Calculated properties

Sn3Mg2Se2Te3 (Immm), -1.5% biaxial strain in the (001) plane by PET-MAD-S 1.6 (machine-learned potential) → strain energy 3.563 meV/atom, mean biaxial stress (tension positive) -1.394 GPa
UO3 (P212121), +5.4% shear strain between [100] and [010] by r2SCAN meta-GGA → static k value 24.0
PtCu3 (Pmm2), -1% uniaxial strain along [010] by PET-OMat-S (machine-learned potential) → volume 12.9 A^3/atom
Ta3Sn (Pm-3n), at 6 GPa by LAK → DOS within ~0.2 eV of E_F 0.982 states/eV per atom
Ca4ZnO5 (I4) by r2SCAN meta-GGA → volume 13.1 A^3/atom
BaMnCO3F2 (P63/m), ferromagnetically ordered by LDA+U → maximum local spin moment 4.502 Bohr magnetons
BaSiO3 (Pm-3m), on the lattice of SrSiO3 by WC → hole eff. mass (directional harmonic avg.) 0.666 m_0
MnCu4Hg5 (P4/mmm), (001) plane strained biaxially by +2.4% by AM05 → magnetic moment 0.39 μ_B/atom